Al5As3S3 (Pmm2), T = 600 K / r²SCAN / lattice thermal conductivity κ_L: 9.4 W/mK / phonon thermal conductivity of the isotopically pure crystal: 9.4 W/mK / κ_lat (grain size 100 nm): 5.1 W/mK / lattice thermal diffusivity α_L: 5.4 mm²/s / C_V/V: 1.74 MJ/(m³ K) / anharmonic linewidth/frequency (heat-capacity-weighted, %): 1.5
Cs3TaSe4 (Pnma), T = 300 K / r2SCAN+rVV10 / lattice thermal conductivity κ_L: 0.23 W/mK / phonon thermal conductivity of the isotopically pure crystal: 0.23 W/mK / κ_lat (grain size 100 nm): 0.22 W/mK / lattice thermal diffusivity α_L: 0.22 mm²/s / C_V/V: 1.03 MJ/(m³ K) / anharmonic linewidth/frequency (heat-capacity-weighted, %): 6.6
Dy3ReO7 (C2221), T = 300 K / r²SCAN / lattice thermal conductivity κ_L: 3.2 W/mK / phonon thermal conductivity of the isotopically pure crystal: 3.2 W/mK / κ_lat (grain size 100 nm): 2.2 W/mK / lattice thermal diffusivity α_L: 1.3 mm²/s / C_V/V: 2.50 MJ/(m³ K) / anharmonic linewidth/frequency (heat-capacity-weighted, %): 3.0
Mg2Al3CrS8 (R-3m), T = 300 K / r²SCAN / lattice thermal conductivity κ_L in the a direction: 12 W/mK / lattice thermal conductivity along [010]: 12 W/mK / lattice thermal conductivity along the c axis: 14 W/mK
La3CuSiSe7 (P63), T = 300 K / r2SCAN+rVV10 / lattice thermal conductivity κ_L: 1.9 W/mK / phonon thermal conductivity of the isotopically pure crystal: 1.9 W/mK / κ_lat (grain size 100 nm): 1.3 W/mK / lattice thermal diffusivity α_L: 1.2 mm²/s / C_V/V: 1.55 MJ/(m³ K) / anharmonic linewidth/frequency (heat-capacity-weighted, %): 1.4
MgSc2Te4 (Fd-3m), at 300 K / r2SCAN+rVV10 / lattice thermal conductivity κ_L: 3.9 W/mK / phonon thermal conductivity of the isotopically pure crystal: 3.9 W/mK / κ_lat (grain size 100 nm): 2.1 W/mK / lattice thermal diffusivity α_L: 3.1 mm²/s / C_V/V: 1.26 MJ/(m³ K) / anharmonic linewidth/frequency (heat-capacity-weighted, %): 1.4
Mn2ZrSnO6 (R3), T = 600 K / r2SCAN+U / lattice thermal conductivity κ_L: 3.6 W/mK / phonon thermal conductivity of the isotopically pure crystal: 3.6 W/mK / κ_lat (grain size 100 nm): 2.8 W/mK / lattice thermal diffusivity α_L: 1.1 mm²/s / C_V/V: 3.23 MJ/(m³ K) / anharmonic linewidth/frequency (heat-capacity-weighted, %): 5.5
Cu(AsF6)2 (P-1), T = 300 K / r2SCAN+rVV10 / lattice thermal conductivity along [010]: 2.5 W/mK
AlCrSe3 (Pnma), T = 600 K / r²SCAN / lattice thermal conductivity κ_L: 5.9 W/mK / phonon thermal conductivity of the isotopically pure crystal: 6.0 W/mK / κ_lat (grain size 100 nm): 3.7 W/mK / lattice thermal diffusivity α_L: 3.5 mm²/s / C_V/V: 1.69 MJ/(m³ K) / anharmonic linewidth/frequency (heat-capacity-weighted, %): 1.6
HfTaMoO6 (P-31c), T = 600 K / r2SCAN+U / lattice thermal conductivity κ_L in the a direction: 6.0 W/mK / lattice thermal conductivity along [010]: 6.0 W/mK / lattice thermal conductivity along the c axis: 4.3 W/mK
Gd3CuGeS7 (P63), T = 600 K / r²SCAN / lattice thermal conductivity κ_L: 1.1 W/mK / phonon thermal conductivity of the isotopically pure crystal: 1.1 W/mK / κ_lat (grain size 100 nm): 0.88 W/mK / lattice thermal diffusivity α_L: 0.57 mm²/s / C_V/V: 1.94 MJ/(m³ K) / anharmonic linewidth/frequency (heat-capacity-weighted, %): 4.3
LaYO3 (Ibca), at 300 K / r²SCAN / lattice thermal conductivity κ_L in the a direction: 5.5 W/mK / lattice thermal conductivity along [010]: 5.7 W/mK / lattice thermal conductivity along the c axis: 6.3 W/mK
purple gold (AuAl2), T = 600 K / r²SCAN (remark: metallic, and in good metals electrons carry most of the heat; by r2SCAN, their part is 120 W/(m K) at 300 K; the lattice part leaves out scattering by electrons, so may be too high) / lattice thermal conductivity κ_L: 11 W/mK / phonon thermal conductivity of the isotopically pure crystal: 11 W/mK / κ_lat (grain size 100 nm): 7.1 W/mK / lattice thermal diffusivity α_L: 4.7 mm²/s / C_V/V: 2.24 MJ/(m³ K) / anharmonic linewidth/frequency (heat-capacity-weighted, %): 1.4
hexagonal GaP, T = 300 K / r²SCAN / lattice thermal conductivity κ_L in the a direction: 110 W/mK / lattice thermal conductivity along [010]: 110 W/mK / lattice thermal conductivity along the c axis: 100 W/mK [expt.: GaP (F-43m): thermal conductivity 75.2 W/(m K) (300 K), thermal conductivity 0.8 W/(cm K)]
CuGa5Te8 (P-42m), at 300 K / r2SCAN+rVV10 / lattice thermal conductivity κ_L: 4.7 W/mK / phonon thermal conductivity of the isotopically pure crystal: 4.8 W/mK / κ_lat (grain size 100 nm): 2.7 W/mK / lattice thermal diffusivity α_L: 3.5 mm²/s / C_V/V: 1.34 MJ/(m³ K) / anharmonic linewidth/frequency (heat-capacity-weighted, %): 1.2
Ta4Rh5Sb5 (I-4), T = 300 K / r²SCAN / lattice thermal conductivity κ_L: 12 W/mK / phonon thermal conductivity of the isotopically pure crystal: 12 W/mK / κ_lat (grain size 100 nm): 5.5 W/mK / lattice thermal diffusivity α_L: 6.2 mm²/s / C_V/V: 1.90 MJ/(m³ K) / anharmonic linewidth/frequency (heat-capacity-weighted, %): 0.50
In2S3 (I41/amd), T = 600 K / r²SCAN / lattice thermal conductivity κ_L: 1.2 W/mK / phonon thermal conductivity of the isotopically pure crystal: 1.2 W/mK / κ_lat (grain size 100 nm): 0.91 W/mK / lattice thermal diffusivity α_L: 0.73 mm²/s / C_V/V: 1.68 MJ/(m³ K) / anharmonic linewidth/frequency (heat-capacity-weighted, %): 6.0
CoB (Pnma), T = 300 K / r²SCAN / lattice thermal conductivity κ_L in the a direction: 22 W/mK / lattice thermal conductivity along [010]: 40 W/mK / lattice thermal conductivity along the c axis: 48 W/mK [expt.: thermal conductivity 17 W/(m K)]
10H-ZnS (P63mc), at 300 K / r²SCAN / lattice thermal conductivity κ_L: 28 W/mK / phonon thermal conductivity of the isotopically pure crystal: 31 W/mK / κ_lat (grain size 100 nm): 8.9 W/mK / lattice thermal diffusivity α_L: 15 mm²/s / C_V/V: 1.91 MJ/(m³ K) / anharmonic linewidth/frequency (heat-capacity-weighted, %): 1.8 [expt.: ZnS (phase not stated): thermal conductivity 0.27 W/(cm K) (300 K, pulse method)]
Cu2MgSiSeS3 (Cm), T = 600 K / r²SCAN / lattice thermal conductivity κ_L: 2.5 W/mK / phonon thermal conductivity of the isotopically pure crystal: 2.5 W/mK / κ_lat (grain size 100 nm): 1.5 W/mK / lattice thermal diffusivity α_L: 1.2 mm²/s / C_V/V: 2.07 MJ/(m³ K) / anharmonic linewidth/frequency (heat-capacity-weighted, %): 6.6
CaV2O(PO4)2 (Pnma), at 600 K / r2SCAN+U / lattice thermal conductivity κ_L: 1.4 W/mK / phonon thermal conductivity of the isotopically pure crystal: 1.4 W/mK / κ_lat (grain size 100 nm): 1.4 W/mK / lattice thermal diffusivity α_L: 0.48 mm²/s / C_V/V: 3.01 MJ/(m³ K) / anharmonic linewidth/frequency (heat-capacity-weighted, %): 7.7
Sr4GaTaO8 (Cmmm), T = 300 K / r²SCAN / lattice thermal conductivity κ_L: 3.4 W/mK / phonon thermal conductivity of the isotopically pure crystal: 3.4 W/mK / κ_lat (grain size 100 nm): 2.8 W/mK / lattice thermal diffusivity α_L: 1.4 mm²/s / C_V/V: 2.46 MJ/(m³ K) / anharmonic linewidth/frequency (heat-capacity-weighted, %): 3.7
Zr2Pt2GaBi (I-42d), T = 600 K / r²SCAN / lattice thermal conductivity κ_L: 4.3 W/mK / phonon thermal conductivity of the isotopically pure crystal: 4.3 W/mK / κ_lat (grain size 100 nm): 2.7 W/mK / lattice thermal diffusivity α_L: 2.2 mm²/s / C_V/V: 1.92 MJ/(m³ K) / anharmonic linewidth/frequency (heat-capacity-weighted, %): 1.2
Ca2GaRuO6 (P21/c), T = 300 K / r²SCAN / lattice thermal conductivity κ_L: 6.9 W/mK / phonon thermal conductivity of the isotopically pure crystal: 7.0 W/mK / κ_lat (grain size 100 nm): 5.0 W/mK / lattice thermal diffusivity α_L: 2.4 mm²/s / C_V/V: 2.92 MJ/(m³ K) / anharmonic linewidth/frequency (heat-capacity-weighted, %): 2.0